Simulation summary

Calculations on an H atom (of a hydroxyl; nearest O at 0.979 and 1.74 Å; its O has Ga at 1.93 Å (which has 4 O), In at 2.16 Å (6 O)) at interstitial H (charge -1; as a hydroxyl; nearest metals In at 2.5 Å, Ga at 2.6 Å, Ga at 2.6 Å, In at 3.0 Å and Ga at 3.2 Å) in amorphous In-Ga oxide (In:Ga = 1:5) with LAK on r2SCAN geometries (remark: such values missed their lab check, which had only other elements; a learned potential made the glass; metals trap two of the electrons, and in HSE06 such forms are almost never as stable as charge +1) yield an electric quadrupole coupling constant C_Q of the ²H nucleus of 0.244 MHz and an asymmetry parameter of the nuclear quadrupole interaction of 0.08.

With r2SCAN+rVV10//rev-vdW-DF2, we obtain for HCOOH* → COOH* + H* on EtCp-precovered Rh(211) (1.7 EtCp/nm²) (1.78 nm² of surface per periodic cell) (remark: the same calculation in rev-vdW-DF2 missed its lab check on clean surfaces' barriers; the slab's lower magnetic state isn't used) an Ea from the adsorbed reactant of 0.09 eV and a reverse activation barrier from the separately adsorbed products of 0.86 eV.

With optB88-vdW//rev-vdW-DF2, we obtain for the reaction N2O* → N2* + O* on Mo(110) precovered with 2.3 acac per nm² (1.75 nm² cell, acac: acetylacetonate) (remark: the same calculation in rev-vdW-DF2 missed its lab check on clean surfaces' barriers; the layer rearranges into a higher form than its reference, and a lower one may exist; an adsorbed state may be short-lived; it may split as it lands; the layer has a lower arrangement that the search missed) an Ea from the adsorbed reactant of 0.00 eV.

With ωB97M-V//r2SCAN+rVV10, we obtain for the ligand transfer F* + Hacac → acac* + HF, which hands acac to the added Hf atom (originally bonded to 6 F) on HfF4(100) with one added HfF4 unit (1.52 nm² cell) (remark: r2SCAN+rVV10 missed its lab check on barriers; a higher saddle may lie on the way; a lower path may exist) a ΔE‡ relative to the adsorbed state of 1.81 eV, a transition state energy with respect to the separated reactants of -0.37 eV and an activation energy of the reverse reaction, measured from an intermediate of 1.29 eV.

Calculations on a S–S defect pair (S_{O}–S_{O}) in α-quartz SiO2 (charge-state-specific ground-state geometry) with HSE06 (remark: not checked against measurements) yield a relaxation volume in charge state 0 of 38.8 Å³, a strain derivative of the formation energy in charge state 0 under tensile biaxial strain in the (001) plane of -145 meV/%, a rate of change of the formation energy with uniaxial-stress tensile strain along [100], q = 0, lowest value over orientations of -89 meV/% and a strain derivative of the defect formation energy for uniaxial stress along [100] (tensile strain positive), charge state 0, maximum over defect orientations of -42 meV/%.

With HSE06, we obtain for B incorporated on the S sublattice (B_{S}) in ordered GeSe0.75S0.25 [P-1] (atomically ordered alloy) a nearest-neighbour B–Se distance, charge state +3 of 2.03 Å and an off-center displacement of B (charge state +3) of 1.96 Å.

With PBEsol on HSE06 geometries, we obtain for Zn on Ga's site next to Zn on Ga's site in zinc-blende GaP [F-43m] (charge -1, spin 1/2, about C2v symmetry, nucleus: Ga with 4 P at 2.36 to 2.38 Å, 5.91 Å from the atom with the most spin, mean of 2 alike) (remark: probably depends on the cell's size) a Voronoi atomic spin population ρ of 0.009 electrons.

Calculations on Ru growth on Ru(10-11) by thermal ALD with sequential pulses of Ru(η6-ethylbenzene)(η4-1,3-cyclohexadiene) and HCOOH (doses: 10 Pa for 2 s then 100 Pa for 10 s, with 5 s purges, PhEt: ethylbenzene, chd: 1,3-cyclohexadiene) with a mean-field microkinetic model on optB88-vdW//rev-vdW-DF2 (worse than guessing on published processes) (remark: this model missed its lab check; the model has no sink for the precursor's carbon, so any that stays limits growth; no growth of Ru, with solid C favoured; that may be false, as this functional puts deposition too far uphill) yield a net growth per cycle of ruthenium at a deposition temperature of 200 °C of 0.00 atoms/nm².